{"compound": "interstitial hydrogen in amorphous InGaZnO4 quenched at 3 K/ps", "method": "HSE06", "remark": "a learned potential made the glass; not checked against measurements; the RPA puts such levels lower in energy; some of its traps are shallow in r2SCAN, and may ionise in a larger cell", "inter-sample standard deviation of the +1/-1 thermodynamic charge transition level, between the lowest-energy sites of each charge state [eV]": 0.11}